Within HSE06, germanium on the indium site (14-fold site) in Ca₄MgIn₃ (R3̄m, rhombohedral) (1 in 12) is found to have a ΔE_sub of 0.00 eV.

Within PET-MAD-S 1.6 (machine-learned potential), yttrium on the scandium site (site 1 of 3) in Sc₅SiS₅ (C2/m, monoclinic) (1 in 20) is found to have a ΔE_sub of -0.25 eV.

Within rev-vdW-DF2, indium on the gallium site (site 1 of 4) in Ga₂AlNP₂ (Cm, monoclinic) (1 in 12) (remark: doubtful: it includes the strain energy of another functional's geometry) is found to have a ΔE_sub of 0.37 eV.

Niobium on the titanium site in TiNi₂Cu (Pmmn, orthorhombic) (1 in 8) was studied in r2SCAN, where its ΔE_sub equals 0.57 eV.

Within PBEsol, tantalum on the titanium site in CaTi₂O₄ (Cmcm, orthorhombic) (1 in 12) is found to have a ΔE_sub of 2.10 eV.

Within HSE06+D3(BJ), Te substituting for Se (next to 3 Mo) in NbMo3S4Se4 (Pmm2) (1 in 8) (remark: doubtful: it includes the strain energy of another functional's geometry) is found to have a ΔE_sub of 0.64 eV.

Ge substituting for Zn in chalcopyrite ZnSnAs2 (I-42d) (1 in 8) was studied in r2SCAN+rVV10 (remark: doubtful: it includes the strain energy of another functional's geometry), where its ΔE_sub equals 2.00 eV.

Molybdenum on the niobium site (site 1 of 5) in Nb₁₄VPt (P4/mmm, tetragonal) (1 in 28) was studied in PET-OMat-S (machine-learned potential), where its ΔE_sub equals -0.19 eV.

Within HSE06, Br substituting for I in KICl2 (R-3m) (1 in 7) (remark: doubtful: it includes the strain energy of another functional's geometry) is found to have a ΔE_sub of 0.32 eV.

Pd substituting for Au in Mg2Y3Au2AgIn (Cm) (1 in 6) was studied in WC (remark: doubtful: it includes the strain energy of another functional's geometry), where its ΔE_sub equals 0.03 eV.

Cobalt on the nickel site in Ti₃NiS₆ (P3̄1c, trigonal) (1 in 4) was studied in LDA (remark: doubtful: it includes the strain energy of another functional's geometry), where its ΔE_sub equals -0.22 eV.

Within SevenNet-0 (machine-learned potential), chromium on the manganese site (site 2 of 2) in Mn₆GaGe (P6̄m2, hexagonal) (1 in 18) is found to have a ΔE_sub of -0.17 eV.